Within DFT-HSE06, MgZnCdGe3As6 (P1) is found to have an energy of mixing from MgZn2Ge3As6 and MgCd2Ge3As6 in the C2 structure of 3.737 meV/atom.